First-principles data

RPBE on r2SCAN geometries run on Ti5Si3 [P63/mcm], Al impurity, Δμi ≤ 0 and vacancy E_f ≥ 0 as the only bounds on the rich limits, no limits from other compounds (remark: the same calculation in r2SCAN missed its lab check) finished: activation energy for Ti-vacancy-mediated diffusion at equilibrium under Ti-rich conditions, referenced to the most stable site = 6.83 eV, equilibrium activation energy Q for diffusion via Ti vacancies in the Si-rich limit, measured from its lowest-energy site = 3.76 eV
PBEsol on r2SCAN geometries run on TiN [Fm-3m], dissolved Ni, rich limits set by the pure elements or spontaneous vacancies, ignoring other compounds (remark: the same calculation in r2SCAN missed its lab check; may not be converged with the cell's size; this route is in doubt) finished: activation energy for Ti-vacancy-mediated diffusion at equilibrium under Ti-rich conditions, referenced to the most stable site = 6.18 eV, equilibrium activation energy Q for diffusion via Ti vacancies in the N-rich limit, measured from its lowest-energy site = 2.44 eV
optB86b-vdW on r2SCAN geometries run on TiSi2 [Fddd], dissolved Ag, rich limits set by the pure elements or spontaneous vacancies, ignoring other compounds (remark: the same calculation in r2SCAN missed its lab check; this route is in doubt) finished: activation energy for Ti-vacancy-mediated diffusion at equilibrium under Ti-rich conditions, referenced to the most stable site = 9.60 eV, equilibrium activation energy Q for diffusion via Ti vacancies in the Si-rich limit, measured from its lowest-energy site = 5.94 eV
PBEsol on r2SCAN geometries run on TiC [Fm-3m], Ru impurity, Δμi ≤ 0 and vacancy E_f ≥ 0 as the only bounds on the rich limits, no limits from other compounds (remark: the same calculation in r2SCAN missed its lab check; this route is in doubt) finished: activation energy for Ti-vacancy-mediated diffusion at equilibrium under Ti-rich conditions, referenced to the most stable site = 9.37 eV, equilibrium activation energy Q for diffusion via Ti vacancies in the C-rich limit, measured from its lowest-energy site = 8.70 eV
RPBE on r2SCAN geometries run on Ti2N [P42/mnm], W impurity, Δμi ≤ 0 and vacancy E_f ≥ 0 as the only bounds on the rich limits, no limits from other compounds (remark: the same calculation in r2SCAN missed its lab check) finished: activation energy for Ti-vacancy-mediated diffusion at equilibrium under Ti-rich conditions, referenced to the most stable site = 6.64 eV, equilibrium activation energy Q for diffusion via Ti vacancies in the N-rich limit, measured from its lowest-energy site = 4.86 eV
DFT (r2SCAN) run on TiB2 [P6/mmm], Cu impurity, Δμi ≤ 0 and vacancy E_f ≥ 0 as the only bounds on the rich limits, no limits from other compounds (remark: this method missed its lab check; may not be converged with the cell's size; this route is in doubt) finished: activation energy for Ti-vacancy-mediated diffusion at equilibrium under Ti-rich conditions, referenced to the most stable site = 13.34 eV, equilibrium activation energy Q for diffusion via Ti vacancies in the B-rich limit, measured from its lowest-energy site = 6.68 eV
DFT (r2SCAN) run on RuTi [Pm-3m], Mo impurity, Δμi ≤ 0 and vacancy E_f ≥ 0 as the only bounds on the rich limits, no limits from other compounds (remark: this method missed its lab check) finished: equilibrium activation energy Q for diffusion via Ti vacancies in the Ru-rich limit, measured from its lowest-energy site = 5.10 eV, activation energy for Ti-vacancy-mediated diffusion at equilibrium under Ti-rich conditions, referenced to the most stable site = 9.51 eV